When PuBrCl in P3m1 is calculated with r2SCAN+rVV10, the site moments (Pu) is 5.15 μB.